First-principles data

Calculations on tetragonal WMo8 in I4/mmm (ε_biax = +3.6% in the (100) plane, all other strains zero) with r²SCAN (remark: without LO-TO splitting) yield a maximum zone-center phonon frequency (no LO-TO splitting) of 248 cm-1.

Calculations on TiPdGe in F-43m (+0.75% biaxial strain in the (110) plane) with WC yield a calculated band gap of 0.61 eV.

Calculations on cubic Au3TaSe4 in P-43m with MVS yield a mh* (harmonic average over directions) of 0.527 m_0.

Calculations on tetragonal BaPd2P4 in I4/mmm with DFT-LDA yield a near-Fermi-level density of states (DOS, window half-width ≈ 0.2 eV) of 0.288 states/eV per atom.

Calculations on Zr4CdGa in I422 (+2% uniaxial strain along [110], other dimensions held) with HSE yield a lowest optical phonon frequency at Γ (imaginary shown as negative) of 96.63 cm-1.

Calculations on Rb2LaYTe4 in P2/m with GGA-PBEsol yield a K0 of 28 GPa.

Calculations on ZnCd3S2Se2 in R3m with HISS yield a calculated smallest direct gap of 1.024 eV.

Calculations on tetragonal Sr3Zn in P4/mmm with r²SCAN yield a near-Fermi-level density of states (DOS, window half-width ≈ 0.2 eV) of 0.938 states/eV per atom, a mean Fermi velocity ⟨vF⟩ of 3.554 10⁵ m/s, an orientationally averaged unscreened plasma frequency of 3.360 eV, a Drude plasma frequency for light polarized in the basal plane of 3.189 eV, a c-axis Drude plasma frequency of 3.677 eV and a direction-averaged ρλ of 22.83 10⁻¹⁶ Ω m².

Calculations on tetragonal Y3Ru2In in P4/mmm with GGA-PBEsol yield a near-Fermi-level density of states (DOS, window half-width ≈ 0.4 eV) of 0.549 states/eV per atom.

With HSE, we obtain for monoclinic AgNiO2 in C2/m a calculated band gap of 0.00 eV.

Calculations on infinite-layer CaCuO2 (under uniaxial strain of +1.5% in the [110] direction) with HSE yield a lowest optical phonon frequency at Γ (imaginary shown as negative) of 163.3 cm-1.

With r²SCAN, we obtain for Ti4RuPtSi4 in C2/m a mass per unit volume of 6.727 g cm⁻³, an average nearest-neighbor distance ⟨dNN⟩ of 2.453 Å, a unit cell dimension a of 6.378 Å, a b-axis length of 7.641 Å, a unit cell dimension c of 6.392 Å and a lattice angle β of the conventional cell of 108.0 °.

Calculations on CaPdLiZn in R3m with PET-MAD-S 1.6 (machine-learned potential) yield a c44 of 17.52 GPa, a Poisson's ratio from the Hill-averaged bulk and shear moduli of 0.317, a polycrystalline longitudinal elastic wave velocity vl of 3.990 km/s, a transverse elastic wave velocity in the polycrystal of 2.066 km/s and an elastic-constant Debye temperature TD of 251.9 K.

With GGA-PBEsol, we obtain for BeCdHgS3 in P3m1 (remark: doubtful) a direction-averaged optical dielectric constant of 7.301, a mean κ_lat (T = 300 K) of 1.395 W/(m·K), a κL perpendicular to c at room temperature of 1.563 W/(m·K), a c-axis κ_lat at room temperature of 1.058 W/(m·K), a κl,avg (300 K, no isotope scattering) of 1.405 W/(m·K) and a long-wavelength index of refraction (isotropic average) of 2.702.

Calculations on cubic GeSi5N8 in F-43m (under 2 GPa) with WC yield a calculated smallest direct gap of 3.530 eV.

With PET-OMat-S (machine-learned potential), we obtain for Sc4TiVPt6 in C2/m a cell volume per atom of 17.1 Å³/atom.

With MS-B86bl, we obtain for Ag5Si in Amm2 a cell volume per atom of 16.6 Å³/atom.

Calculations on monoclinic InAl3As2SbP in Pm (lattice fixed to that of InGa3As2SbP) with DFT-LDA yield a calculated smallest direct gap of 0.612 eV.

Calculations on monoclinic BaSr3Sn2S8 in C2 with HISS yield a cell volume per atom of 28.4 Å³/atom.

With MACE-MPA-0 (machine-learned potential), we obtain for tetragonal CaGeN in P4/nmm (under uniaxial strain of +1% in the [001] direction) a lowest optical phonon frequency at Γ (imaginary shown as negative) of 110.2 cm-1.

Calculations on triclinic ZnCdSb2P2 in P1 with HSE yield a calculated band gap of 0.50 eV.

With r²SCAN, we obtain for monoclinic AlGaS3 in Cc a mass per unit volume of 2.922 g cm⁻³, an average nearest-neighbor distance ⟨dNN⟩ of 2.231 Å, a unit cell dimension a of 11.26 Å, a b-axis length of 6.453 Å, a unit cell dimension c of 7.063 Å and a lattice angle β of the conventional cell of 121.3 °.

With TPSS, we obtain for tetragonal Pb2VO4 in I4/mmm a near-Fermi-level density of states (DOS, window half-width ≈ 0.2 eV) of 0.275 states/eV per atom, a spin polarization near the Fermi level of 91.72 % and a maximum site-projected spin moment of 0.969 μ_B.

With SevenNet-0 (machine-learned potential), we obtain for trigonal InGeSbI6 in P312 a cell volume per atom of 44.9 Å³/atom.